{"compound": "hexagonal V₃CoN₂", "space_group": "P6₃/mmc", "method": "GGA-PBEsol", "electronic density of states near the Fermi level (within about 0.4 eV) [states/eV per atom]": 0.871, "spin polarisation near the Fermi level [%]": -5.59, "highest spin magnetic moment among all atomic sites [μ_B]": 0.879}
{"compound": "AgRu2Al3In", "space_group": "Amm2", "method": "GGA-PBEsol", "electronic density of states near the Fermi level (within about 0.4 eV) [states/eV per atom]": 0.425}
{"compound": "orthorhombic CoNiSi₂", "space_group": "Pmn2₁", "system": "strained +5.4% in shear between [010] and [001]", "method": "BEEF-vdW", "electronic density of states near the Fermi level (within about 0.4 eV) [states/eV per atom]": 0.422}
{"compound": "Mn4Co8SnPb3", "space_group": "Pm-3m", "system": "-0.8% uniaxial strain along [001]", "method": "GGA-PBEsol", "electronic density of states near the Fermi level (within about 0.4 eV) [states/eV per atom]": 0.508, "spin polarisation near the Fermi level [%]": 33.03, "highest spin magnetic moment among all atomic sites [μ_B]": 3.303, "elastic strain energy [meV/atom]": 0.377, "longitudinal stress in uniaxial tension (+) or compression (−) [GPa]": -1.056}
{"compound": "monoclinic Ta₂WSnS₈", "space_group": "Cm", "system": "external pressure of 4 GPa", "method": "r²SCAN+D3(BJ)", "electronic density of states near the Fermi level (within about 0.4 eV) [states/eV per atom]": 0.327}
{"compound": "tetragonal Ta₄Ru₂NiAl₉", "space_group": "P4mm", "system": "(001) biaxial strain, ε = -1.5%", "method": "r²SCAN+SOC", "electronic density of states near the Fermi level (within about 0.4 eV) [states/eV per atom]": 0.618, "elastic strain energy [meV/atom]": 4.055, "average of the two in-plane principal stresses (tension taken as positive) [GPa]": -2.946}
{"compound": "orthorhombic CrAu₂", "space_group": "Pnma", "method": "HSE", "remark": "not the ground state", "electronic density of states near the Fermi level (within about 0.4 eV) [states/eV per atom]": 0.305, "spin polarisation near the Fermi level [%]": 15.45, "highest spin magnetic moment among all atomic sites [μ_B]": 4.146}
{"compound": "monoclinic Ag₅BiO₅", "space_group": "C2/m", "method": "HSE", "remark": "doubtful: the average over energy may be far from the value at the Fermi level itself, and can even change the other way", "electronic density of states near the Fermi level (within about 0.4 eV) [states/eV per atom]": 0.190}